Simulation summary

According to DFT-HSE06, substitutional Y in diamond-cubic germanium in Fd-3m, cubic (at the measured lattice, charge 0, spin 1/2, about C3v symmetry, nucleus: Ge with 4 Ge at 2.43 to 2.61 Å and 1 Y at 2.92 Å, 5.68 Å from the atom with the most spin, mean of 3 alike) (remark: this charge is never the stable one; probably depends on the cell's size; sensitive to the k-mesh; the isotropic part lacks core polarization) has a principal HFCC A(⁷³Ge), smallest in magnitude of -4.53 MHz, a ⁷³Ge A-tensor principal component (second largest in magnitude) of -4.69 MHz and a ⁷³Ge A-tensor eigenvalue of largest magnitude of -10.3 MHz.
At the DFT-HSE06 level, a Zn–Ge defect pair (Zn<sub>Al</sub>–Ge<sub>Al</sub>) in alpha-alumina in R-3c, rhombohedral (charge -1, spin 1/2, about C3 symmetry, nucleus: Ge with 6 O at 1.99 to 2.07 Å, part of the defect and with the most spin) (remark: this charge is never the stable one; the isotropic part lacks core polarization) shows a principal HFCC A(⁷³Ge), smallest in magnitude of -1571 MHz, a ⁷³Ge A-tensor principal component (second largest in magnitude) of -1571 MHz and a ⁷³Ge A-tensor eigenvalue of largest magnitude of -1581 MHz.
At the DFT-HSE06 level, an Os dopant on a Ge site in rutile germanium dioxide (charge 0, spin 1, about D2h symmetry, nucleus: Ge with 6 O at 1.86 to 1.91 Å, 3.46 Å from the atom with the most spin, mean of 4 alike) (remark: the isotropic part lacks core polarization) shows a principal HFCC A(⁷³Ge), smallest in magnitude of -3.04 MHz, a ⁷³Ge A-tensor principal component (second largest in magnitude) of -3.05 MHz and a ⁷³Ge A-tensor eigenvalue of largest magnitude of -3.68 MHz.
According to DFT-HSE06, a Co dopant on a Si site in zinc blende Si<sub>0.5</sub>Ge<sub>0.5</sub> in F-43m, cubic (an ordered alloy, charge 0, spin 1/2, about C3v symmetry, nucleus: Ge with 3 Si at 2.39 to 2.41 Å and 1 Co at 2.40 Å, 2.4 Å from the atom with the most spin, mean of 3 alike) (remark: may be spin-contaminated; the isotropic part lacks core polarization) has a principal HFCC A(⁷³Ge), smallest in magnitude of 13.6 MHz, a ⁷³Ge A-tensor principal component (second largest in magnitude) of 14.2 MHz and a ⁷³Ge A-tensor eigenvalue of largest magnitude of 44.5 MHz.